DFT results

At the DFT (r2SCAN) level, Ag2Mo3O9(SeO3) (space group P21/c) shows a volume of 14.0 Å³ per atom.
According to HSE06 with spin-orbit coupling, TlYP$_2$Se$_6$ (space group P2$_1$) has a Rashba coefficient of the valence edge in HSE06 of 0.29 eV Å, an overall share of the conduction edge's spins on one axis in HSE06 of 88 %, an excess of the least direct gap over the band gap with spin-orbit coupling in HSE06 of 0.27 eV, an overall share of the valence edge's spins on one axis in HSE06 of 93 % and a valley splitting of the valence edge in HSE06 of 0.000 meV.
At the r2SCAN+rVV10 level, Cs2Te5 (space group C2/m) shows a volume of 41.6 Å³ per atom.
According to r2SCAN+rVV10, ZrTi2S6 (space group C2/m) (no spin) has a density of 3.42 g/cm³ and a cohesive energy of 5.40 eV/atom.
At the at 1064 nm, r2SCAN carried to HSE06's gap by Miller's rule level, tetragonal PbTiO$_3$ (space group P4mm) (wavelength: 1064) shows a largest phase-matched effective d at 1064 nm of 0.00 pm/V, a phase-matched d²/n³ at 1064 nm of 0.00 pm²/V², a powder's d at 1064 nm of 15.74 pm/V and a largest d for like polarisations at 1064 nm of 18.54 pm/V.
According to DFT-PBE, Li3CoAl2 (space group P-3m1) has an energy of formation of -0.21 eV per atom.
According to r2SCAN with spin-orbit coupling, Ga$_2$GeSe$_2$ (space group P3m1) has a spin splitting at the valence edge in r2SCAN of 0.000 meV, a Rashba coefficient of the valence edge in r2SCAN of 0.00 eV Å, a spin splitting at the conduction edge in r2SCAN of 0.000 meV, a Rashba coefficient of the conduction edge in r2SCAN of 0.03 eV Å and a valley splitting of the valence edge in r2SCAN of 0.000 meV.
At the DFT (r2SCAN) level, Li$_2$CaP$_2$ (space group I4/mmm) shows a volume of 17.1 Å³ per atom.
At the DFT (r2SCAN) level, Li$_2$GeO$_3$ (space group Cmc2$_1$) shows a largest coupling of a longitudinal thickness vibration of 11.3 %, a largest longitudinal piezoelectric strain coefficient of 11.0 pC/N, a largest longitudinal piezoelectric stress coefficient of 1.09 C/m², a largest transverse coefficient e31,f of a clamped film of 0.74 C/m², a largest longitudinal piezoelectric voltage coefficient of 135.5 mV m/N and a largest harvesting figure e31,f²/ε of 7.4 GPa.
According to r2SCAN+rVV10, LiHgBS$_3$ (space group P-6c2) has a density of 4.48 g/cm³ and a cohesive energy of 3.65 eV/atom.
According to DFT (r2SCAN), Th$_2$SbP (space group R-3m) has a net moment of 0.00 μB per atom.
At the hybrid DFT (HSE06) level, SrCd$_2$SbP (space group P2$_1$/m) shows a computed band gap of 0.68 eV.